DFT results

With transition-state theory on HSE06-D3(BJ)//r2SCAN+rVV10, we obtain for the reaction O-[C8H11O2Si]* + MoCl5 → O-MoCl4* + [C8H11O2Si]Cl at a full inhibitor layer of trimethoxy(phenyl)silane (bound by SiPh(OMe)3 + H* → SiC8H11O2* + CH4O; 2.1 per nm²), less one molecule per cell, on amorphous SiO2 with 4.1 OH/nm² (1.45 nm² cell, gas at 10 Pa) (remark: not checked against measurements; one patch of a glass that a learned potential made; the reference layer relaxed to a lower form; the slab has a lower form; with estimated vibrations) a log10 of the net rate per site in s⁻¹, ignoring competing reactions (250 °C) of -13.7, a log10 of the net rate per site in s⁻¹, ignoring competing reactions (400 °C) of -10.8 and a log10 of the net rate per site in s⁻¹, ignoring competing reactions (550 °C) of -8.9.
Calculations on the reaction O-[C3H9Si]* + Mo(NtBu)2(NMe2)2 → O-Mo(NtBu)2(NMe2)* + [C3H9Si]NMe2 (Mo(NtBu)2(NMe2)2 = bis(tert-butylimido)bis(dimethylamido)molybdenum) at a full inhibitor layer of (dimethylamino)trimethylsilane (bound by SiMe3(NMe2) + H* → SiC3H9* + C2H7N; 2.7 per nm²), less one molecule per cell, on amorphous Al2O3 with 7.2 OH/nm² (1.11 nm² cell, gas at 10 Pa) with transition-state theory on ωB97M-V//r2SCAN+rVV10 (remark: not checked against measurements; crowded by its periodic images; one patch of a glass that a learned potential made; the slab has a lower form; with estimated vibrations) yield a log10 of the net rate per site in s⁻¹, ignoring competing reactions (150 °C) of -9.8, a log10 of the net rate per site in s⁻¹, ignoring competing reactions (250 °C) of -9.0 and a log10 of the net rate per site in s⁻¹, ignoring competing reactions (350 °C) of -8.4.